Compound & Space group & System & Method & Result \\
\hline
Ga$_{2}$Zn$_{3}$Ge$_{3}$N$_{8}$ & P-4 & N-site C (CN) (next to 1 Ga, 2 Ge and 1 Zn), 1 out of 16 & r2SCAN & unit-cell parameter a 4.542 angstrom; unit-cell parameter c 8.877 angstrom; average of the 4 shortest interatomic distances from the doping site 1.982 angstrom; relative change in volume per atom 0.639 % \\
alpha-Ti$_{3}$C$_{2}$Si & - & Ti-site Hf (HfTi) (3-fold site), 1 out of 24 & MACE-MPA-0 (machine-learned potential) & substitution energy E$_{sub}$ 0.17 eV \\
Al$_{3}$AuPd$_{4}$La$_{2}$ & P-4m2 & neutral Al antisite on the La site (AlLa), supercell of 40 atoms & r2SCAN & density of electronic states g(E) within roughly 0.4 eV on either side of the Fermi level 0.541 states/eV per atom \\
AuCuAg$_{12}$ & Cmmm & - & r2SCAN & ΔE$_{f}$ 0.00 eV/atom \\